{"formula": "As dangling bond, one As, one Ga and one In backbond, near the Al2O3/In0.5Ga0.5As(001) interface with As-terminated In0.5Ga0.5As", "case": "1.3 Å into the In0.5Ga0.5As from interface 1, the upper As-terminated (001) face of In0.5Ga0.5As against Al2O3, total charge 0, reaction: among the atoms of As-H + HCl, a step that breaks As-H and As-H and forms H-H", "xc": "HISS", "remark": "one path at one site in one model; a lower spin state wasn't relaxed; not checked against measurements", "energy of the initial state relative to the neutral passivated site alone and HCl in the gas [eV]": -0.83, "energy of the final state relative to the neutral passivated site alone and HCl in the gas [eV]": 0.23}
{"formula": "Si(OEt)4 adsorbed on bare Ta(110)", "case": "molecular adsorbate, areal density 0.81 nm⁻²", "xc": "r2SCAN+rVV10", "remark": "at best metastable, as a reacted form is lower in r2SCAN+rVV10", "net Bader charge on the adsorbate [e]": -1.17, "work function change on adsorption [eV]": -1.58}